Formula; Space group; System; Functional; Result
K12BaY13SbS25; P1; neutral S vacancy, S-rich; r2SCAN; E_form 5.2 eV
Rh2Pd6ZnIn7 intermetallic; P4/mmm, No. 123; -; r2SCAN+rVV10; "mass density 10.76 g/cm^3; energy relative to competing phases 13 meV/atom; atomisation energy per atom 4.22 eV/atom; density of states at the Fermi level 0.38 per eV per atom"